First-principles data

| Formula | Symmetry | Theory | Result |
|---|---|---|---|
| Ti$_3$MoZn | Cmcm | DFT (r2SCAN) | ΔH$_f$ -0.14 eV/atom |
| SrAg2SiSe2S2 | C2 | DFT (r2SCAN) | bulk/shear modulus ratio 2.56; longitudinal speed of sound 3.69 km s⁻¹; shear sound velocity 1.87 km s⁻¹; Debye sound velocity v$_D$ 2.10 km s⁻¹; T$_{Debye}$ 218 K; minimum lattice contribution to the thermal conductivity 0.50 W m-1 K-1 |
| YPdAl | Pbcm | DFT (r2SCAN) | Fermi-level DOS projected onto Y 4d orbitals (per eV per Y atom) 0.94; Fermi-level DOS projected onto Pd 4d orbitals (per eV per Pd atom) 0.17; Fermi-level DOS projected onto Al 3p orbitals (per eV per Al atom) 0.55 |
| Ti$_4$Nb$_3$Al | P4/mmm | DFT (r2SCAN) | modulus of rigidity 38.3 GPa; elastic modulus (E) 104 GPa; negative ratio of transverse to axial strain 0.36; volumetric mass density 5.99 g/cc; bulk modulus (K) 120 GPa; universal anisotropy 0.92 |
| La$_2$Pt$_3$ZnSn$_4$ | P-4m2 | DFT (r2SCAN) | volumetric mass density 10.2 g/cc |
| InSnVF$_6$ | P1 | r²SCAN+U+rVV10 | elastic constant C$_{24}$ 1.8 GPa; elastic constant C$_{25}$ 0.7 GPa; elastic constant C$_{26}$ -0.2 GPa; elastic constant C$_{34}$ -8.0 GPa; elastic constant C$_{35}$ 1.7 GPa; elastic constant C$_{36}$ 0.1 GPa |
| Cu$_2$ZnSnSe$_3$S | P1 | DFT (r2SCAN) | bulk/shear modulus ratio 2.38; longitudinal speed of sound 4.39 km s⁻¹; shear sound velocity 2.28 km s⁻¹; Debye sound velocity v$_D$ 2.55 km s⁻¹; T$_{Debye}$ 270 K; minimum lattice contribution to the thermal conductivity 0.63 W m-1 K-1 |
| Nb$_2$Co$_2$Au | P4/mbm | DFT (r2SCAN) | magnitude of the Co spin magnetic moment with spin-orbit coupling 1.10 Bohr magnetons |